Formula & Space group & System & Functional & Result & experiment \\
\hline
trigonal Pt2 S2 Se4 Ta1 & P3m1 & +2% axial strain along [11-20] at fixed cross-section & rev-vdW-DF2 & theoretical Eg 0.00 eV & - \\
SrSi2-type barium disilicide & - & - & SG4 & heat of formation -0.45 eV/atom & BaSi2 (Pnma): formation enthalpy = -36.6 kcal/mol (298 K) \\
tetragonal cesium uranate & I4/mmm & under biaxial strain of +2.25% in the (001) plane & GGA-PBEsol & strain energy Es 9.003 meV per atom; average in-plane stress (tensile positive) 3.047 GPa & - \\
tetragonal Co1 Cu1 Pt4 Ru2 & P4/mmm & under biaxial strain of -1% in the (001) plane & GGA-PBEsol & mean density of states in a window of roughly ±0.2 eV centred on EF 1.144 states/eV per atom; near-EF spin polarization -6.26 %; maximum spin magnetic moment on a single atom 1.819 μ_B; magnetocrystalline anisotropy energy density (positive for an easy axis) -1.770 MJ/m³; orbital moment of the most magnetic element 0.041 μ_B; strain energy Es 3.581 meV per atom & - \\